| crystal | symmetry | system | functional | V/N [Å³/atom] |
|---|---|---|---|---|
| ordered NiGe₀.₅Si₀.₅ | Pmn2₁, no. 31 | (001)-plane biaxial strain: -2% | PET-OMat-S (machine-learned potential) | 12.7 |
| InGa3Al2P6 | R3 | +1% uniaxial strain along [1-100] | DFT (PBEsol) | 21.1 |